Simulation summary

Ga2InP3 (I-4m2)
functional: PBE
mean atomic volume: 22.8 Å³/atom